Crystal & System & Functional & Remark & Result \\
\hline
gas-phase dissociative ionization e⁻ + SiMe2(OSiMe3)2 → CH3Si(O)(CH3)OSi(CH3)3⁺ (rearranged) + SiMe3 + 2 e⁻ & parent molecule: octamethyltrisiloxane & B2GP-PLYP-D3(BJ)//ωB97X-D3(BJ) & not checked against measurements & reaction threshold energy from thermochemistry at 0 K 11.63 eV \\
gas-phase dissociation CH2=CMeCOOMe⁻ → CH3C(CH2)CO⁻ + OCH3 & parent molecule: methyl methacrylate & ωB97M-V//ωB97X-D3(BJ) & not checked against measurements; a ground state's spin is unsure; the ion is at best metastable & dissociation energy at 0 K 3.51 eV \\